Compound & Symmetry & System & Theory & Remark & Energy of formation [eV] \\
\hline
TaNbC$_{2}$ & P4/mmm & neutral v$_{\mathrm{Ta}}$, vs. pure elements, 32 atoms/cell & r2SCAN meta-GGA & doubtful & 4.1 \\